Calculated properties

* La2TiVO6 (space group P21/c): r²SCAN+U magnetization M 0.00 μB/atom
* Lu-Mn-Bi compound LuMn₅Bi₆ (space group P-31m): r²SCAN maximum local magnetic moment 4.27 μB, magnetisation μ0M 0.76 T, spin polarization ratio at the Fermi energy (absolute value) 59 %, ferromagnetic stabilization energy relative to the lowest competing magnetic order 104 meV per magnetic atom
* yttrium copper bromide YCuBr₄ (space group I4₁/a): r²SCAN+rVV10 magnetization M 0.00 μB/atom
* barium aluminum sulfide BaAl₄S₇ (space group Fmm2): r²SCANh magnetization M 0.00 μB/atom
* BaCu2ThTe4 (space group C2/m): HSEsol average volume per atom 30.8 Å³/atom
* strontium neodymium selenide SrNd₂Se₄ (space group I-42d): r²SCAN+rVV10 (remark: 4f levels left out) calculated VBM–CBM gap 2.10 eV
* magnesium nickel cobalt oxide MgNiCo₃O₈ (space group R3m): r²SCAN+U average volume per atom 9.9 Å³/atom
* lithium iron molybdenum oxide Li₄Fe₅MoO₁₀ (space group P1): r²SCAN average volume per atom 9.2 Å³/atom
* Sr₃Sc₂O₅Se (space group P4/mmm): r²SCAN formation energy per atom -3.27 eV/atom
* P₄O₆F₆ (space group R3): r²SCAN+D4 magnetization M 0.00 μB/atom
* BaFe2SbO6 (space group P21/m): r²SCAN average volume per atom 15.2 Å³/atom
* Pb2FeWO6 (space group P21/c): r²SCAN+rVV10 density 9.90 g/cm^3, signed distance to the hull of all other phases (positive above) 35 meV/atom, cohesive energy 5.45 eV/atom, density of states at the Fermi level 0.21 per eV per atom
* magnesium tin nitride MgSnN₂ (space group I4₁/amd): r²SCAN density 6.36 g/cm^3, signed distance to the hull of all other phases (positive above) 89 meV/atom, cohesive energy 4.05 eV/atom
* manganese cobalt palladium nitride MnCo₂PdN (space group P4/mmm): PBE formation energy per atom -0.10 eV/atom
* tantalum chromium carbide TaCr₂C₂ (space group Cmcm): r²SCAN maximum local magnetic moment 2.10 μB, magnetisation μ0M 0.00 T, spin polarization ratio at the Fermi energy (absolute value) 0.0 %, ferromagnetic stabilization energy relative to the lowest competing magnetic order -138.3 meV per magnetic atom
* Gd-Pa-Pt compound GdPaPt₂ (space group Amm2): r²SCAN formation energy per atom -1.15 eV/atom
* Ca₂VO₃I (space group P2₁/m): r²SCAN average volume per atom 17.2 Å³/atom
* LuHfSbO₆ (space group P-31c): r²SCANh calculated VBM–CBM gap 4.74 eV
* hexagonal perovskite RbNiCl₃: r²SCAN+rVV10 magnetization M 0.00 μB/atom
* CsAg₂PO₄ (space group I-42m): HSE06 average volume per atom 16.1 Å³/atom
* K4CrAgAs3 (space group P21/m): r²SCAN+rVV10 magnetization M 0.00 μB/atom
* Ho-Hg compound Ho₃Hg (space group Pnma): r²SCAN (remark: 4f moments left out) maximum local magnetic moment 0.11 μB, magnetisation μ0M 0.08 T, spin polarization ratio at the Fermi energy (absolute value) 21 %, ferromagnetic stabilization energy relative to the lowest competing magnetic order 6 meV per magnetic atom
* Ni₂SiO₄ (space group Fd-3m): PBE density 5.19 g/cm^3, signed distance to the hull of all other phases (positive above) 173 meV/atom, cohesive energy 5.29 eV/atom; vs experiment: density 5.35 g/cm³ (spinel, 298 K, X-ray)
* α-GeTe: r²SCAN+rVV10 formation energy per atom -0.04 eV/atom; vs experiment: formation enthalpy -33.5 kJ/mol, or -0.174 eV/atom